According to HSE06 on r2SCAN geometries, a Zn atom (bonded to 4 O; 2.43 Å from the defect) at interstitial H (charge +1; as a hydroxyl; nearest metals Zn at 2.4 Å, Ga at 2.5 Å, Zn at 2.6 Å, Zn at 2.6 Å and Zn at 2.8 Å) in Ga-Zn-O in the amorphous phase (Ga:Zn at. ratio 1:5) (remark: such values missed their lab check; a learned potential made the glass; includes a lasting rearrangement of the glass) has a ⁶⁷Zn quadrupole coupling C_Q (eQV_zz/h) of -24.0 MHz.

At the r2SCAN level, a Zn atom (bonded to 4 O; 3.54 Å from the defect) at interstitial H (charge +1; as a hydroxyl; nearest metals Zn at 2.4 Å, Zn at 2.4 Å, Zn at 2.5 Å, Zn at 2.6 Å and In at 2.8 Å) in In-Zn-O in the amorphous phase (In:Zn at. ratio 1:2) (remark: such values missed their lab check; a learned potential made the glass) shows a ⁶⁷Zn quadrupole coupling C_Q (eQV_zz/h) of 25.1 MHz and an asymmetry ηQ of the quadrupole coupling tensor of 0.46.

According to r2SCAN, a Zn atom (bonded to 4 O; 2.79 Å from the defect) at interstitial H (charge -1; as H on metal; nearest metals In at 1.8 Å, Zn at 1.8 Å, Zn at 2.8 Å, Zn at 2.9 Å and Zn at 3.0 Å) in amorphous In-Zn oxide (In:Zn = 1:5) (remark: such values missed their lab check; a learned potential made the glass; usually not the lowest form at this charge) has a ⁶⁷Zn quadrupole coupling C_Q (eQV_zz/h) of 21.9 MHz and an asymmetry ηQ of the quadrupole coupling tensor of 0.19.

According to HSE06 on r2SCAN geometries, a Zn atom (with a share of the trapped electrons; neighbours O at 1.96 and 1.96 Å; nearest metal Zn at 2.37 Å; 4.57 Å from the defect) at interstitial H (charge -1; as a hydroxyl; nearest metals Zn at 2.4 Å, Zn at 2.4 Å, Ga at 2.5 Å, Zn at 2.9 Å and Zn at 3.1 Å) in amorphous Ga-Zn oxide (Ga:Zn = 1:2) (remark: such values missed their lab check; a learned potential made the glass; metals trap two of the electrons, and in HSE06 such forms are almost never as stable as charge +1; includes a lasting rearrangement of the glass) has a ⁶⁷Zn quadrupole coupling C_Q (eQV_zz/h) of 44.8 MHz and an asymmetry ηQ of the quadrupole coupling tensor of 0.47.

According to HSE06 on r2SCAN geometries, a Zn atom (bonded to 4 O; 3.99 Å from the defect) at an O vacancy (charge 0; the missing O was bonded to 2 In and 1 Zn; nearest metals In at 2.0 Å, In at 2.1 Å, Zn at 2.6 Å, Zn at 2.8 Å and Zn at 3.4 Å) in In-Zn-O in the amorphous phase (In:Zn at. ratio 1:3) (remark: such values missed their lab check; a learned potential made the glass; it may ionize in a larger cell) has a ⁶⁷Zn quadrupole coupling C_Q (eQV_zz/h) of 20.5 MHz.

At the r2SCAN level, a Zn atom (bonded to 4 O; 3.24 Å from the defect) at an O vacancy with one H 3.9 Å away (charge -1; as H on metal; the missing O was bonded to 3 Ga; the metals nearest to the vacant site are Ga at 1.3 Å, Ga at 1.5 Å, Zn at 1.8 Å, Zn at 3.2 Å and Zn at 3.3 Å) in Ga-Zn-O in the amorphous phase (Ga:Zn at. ratio 1:1) (remark: such values missed their lab check; a learned potential made the glass; metals trap two of the electrons) shows a ⁶⁷Zn quadrupole coupling C_Q (eQV_zz/h) of 23.7 MHz and an asymmetry ηQ of the quadrupole coupling tensor of 0.55.

According to HSE06 on r2SCAN geometries, a Zn atom (bonded to 4 O; 3.18 Å from the defect) at an O vacancy (charge 0; the missing O was bonded to 2 In, 1 Ga and 1 Zn; nearest metals In at 2.3 Å, In at 2.4 Å, Zn at 2.5 Å, Ga at 3.0 Å and Zn at 3.2 Å) in amorphous In-Ga-Zn oxide (In:Ga:Zn = 2:1:3) (remark: such values missed their lab check; a learned potential made the glass) has a ⁶⁷Zn quadrupole coupling C_Q (eQV_zz/h) of -17.7 MHz.

At the r2SCAN with semicore states level, a Zn atom (bonded to 4 O at 1.90 to 2.04 Å) in a-In–Ga–Zn–O with cation ratio In:Ga:Zn = 1:3:6 (defect-free, quenched sample 5) (remark: such values missed their lab check; a learned potential made the glass) shows a ⁶⁷Zn quadrupole coupling C_Q (eQV_zz/h) of -19.0 MHz.

According to HSE06 on r2SCAN geometries, a Zn atom (neighbours O at 1.99, 2.00 and 2.06 Å; H at 1.66 Å; nearest metal Zn at 2.91 Å; 1.66 Å from the defect) at an O vacancy with one H 2.2 Å away (charge -1; as H on metal; the missing O was bonded to 2 In and 1 Zn; the metals nearest to the vacant site are Zn at 1.7 Å, In at 1.7 Å, In at 1.9 Å, Zn at 3.1 Å and Zn at 3.5 Å) in In-Zn-O in the amorphous phase (In:Zn at. ratio 1:1) (remark: such values missed their lab check; a learned potential made the glass; it may ionize in a larger cell; metals trap two of the electrons, and in HSE06 such forms are almost never as stable as charge +1) has a ⁶⁷Zn quadrupole coupling C_Q (eQV_zz/h) of 12.0 MHz and an asymmetry ηQ of the quadrupole coupling tensor of 0.71.

At the r2SCAN level, a Zn atom (neighbours O at 2.00, 2.01 and 2.06 Å; H at 1.64 Å; nearest metal Ga at 2.74 Å; 1.64 Å from the defect) at interstitial H (charge -1; as H on metal; nearest metals Zn at 1.6 Å, Ga at 1.8 Å, Ga at 2.4 Å, Ga at 2.8 Å and Ga at 2.9 Å) in a-In–Ga–Zn–O with cation ratio In:Ga:Zn = 1:4:1 (remark: such values missed their lab check; a learned potential made the glass; usually not the lowest form at this charge; includes a lasting rearrangement of the glass; the sign means little, as η is near 1) shows a ⁶⁷Zn quadrupole coupling C_Q (eQV_zz/h) of 23.5 MHz and an asymmetry ηQ of the quadrupole coupling tensor of 1.

According to LAK on r2SCAN geometries, a Zn atom (bonded to 3 O at 1.87 to 1.90 Å) in amorphous In-Ga-Zn oxide (In:Ga:Zn = 3:1:1) (defect-free, quenched sample 5) (remark: such values missed their lab check; a learned potential made the glass) has a ⁶⁷Zn quadrupole coupling C_Q (eQV_zz/h) of 55.2 MHz.

According to HSE06 on r2SCAN geometries, a Zn atom (bonded to 4 O; 2.45 Å from the defect) at an O vacancy holding two H (charge 0; as two H on metals; the missing O was bonded to 1 In and 2 Zn; nearest metals Zn at 1.9 Å, In at 2.1 Å, Zn at 2.1 Å, Zn at 2.8 Å and Zn at 3.0 Å) in a-In–Ga–Zn–O with cation ratio In:Ga:Zn = 5:1:6 (remark: such values missed their lab check; a learned potential made the glass; includes a lasting rearrangement of the glass) has a ⁶⁷Zn quadrupole coupling C_Q (eQV_zz/h) of 25.2 MHz.

According to r2SCAN, a Zn atom (bonded to 3 O; to 4 O without the defect; 2.55 Å from the defect) at an O vacancy holding one H (charge +1; as H on metal; the missing O was bonded to 1 In, 1 Ga and 2 Zn; nearest metals Ga at 1.9 Å, Zn at 2.3 Å, In at 2.5 Å, Zn at 2.6 Å and Ga at 3.2 Å) in a-In–Ga–Zn–O with cation ratio In:Ga:Zn = 3:2:1 (remark: such values missed their lab check; a learned potential made the glass; includes a lasting rearrangement of the glass) has a ⁶⁷Zn quadrupole coupling C_Q (eQV_zz/h) of 54.2 MHz and an asymmetry ηQ of the quadrupole coupling tensor of 0.22.

According to HSE06 on r2SCAN geometries, a Zn atom (bonded to 5 O; 3.71 Å from the defect) at interstitial H (charge +1; as a hydroxyl; nearest metals Zn at 2.4 Å, Zn at 2.5 Å, Zn at 2.5 Å, In at 2.6 Å and In at 2.7 Å) in amorphous In-Ga-Zn oxide (In:Ga:Zn = 5:1:3) (remark: such values missed their lab check; a learned potential made the glass; the structure isn't a minimum in HSE06; includes a lasting rearrangement of the glass) has a ⁶⁷Zn quadrupole coupling C_Q (eQV_zz/h) of 17.8 MHz.

According to HSE06 on r2SCAN geometries, a Zn atom (with a share of the trapped electrons; neighbours O at 1.94, 1.99 and 2.09 Å; nearest metal Ga at 2.45 Å; 1.84 Å from the defect) at an O vacancy (charge 0; the missing O was bonded to 1 In, 1 Ga and 1 Zn; nearest metals Ga at 1.7 Å, Zn at 1.8 Å, Zn at 2.6 Å, In at 2.9 Å and Ga at 3.7 Å) in amorphous In-Ga-Zn oxide (In:Ga:Zn = 2:1:2) (remark: such values missed their lab check; a learned potential made the glass; the sign means little, as η is near 1) has a ⁶⁷Zn quadrupole coupling C_Q (eQV_zz/h) of 17.2 MHz and an asymmetry ηQ of the quadrupole coupling tensor of 0.94.

According to HSE06 on r2SCAN geometries, a Zn atom (bonded to 4 O and 1 H; to 5 O without the defect; 1.93 Å from the defect) at an O vacancy with one H 3.9 Å away (charge -1; as H on metal; the missing O was bonded to 2 Ga and 2 Zn; the metals nearest to the vacant site are Ga at 1.4 Å, Ga at 1.7 Å, Ga at 2.1 Å, Ga at 3.0 Å and Ga at 3.6 Å) in Ga-Zn-O in the amorphous phase (Ga:Zn at. ratio 5:1) (remark: such values missed their lab check; a learned potential made the glass; metals trap two of the electrons) has a ⁶⁷Zn quadrupole coupling C_Q (eQV_zz/h) of -12.4 MHz.